First-principles data

Formula & Symmetry & Method & Remark & Energy relative to the composition-weighted average of YCuSi and ScCuSi in their P63/mmc forms [meV atom⁻¹] \\
\hline
Cu4Sc3YSi4 & #12 & PBEsol & doubtful: the cell and its end members may not have kept one structure & 8.569 \\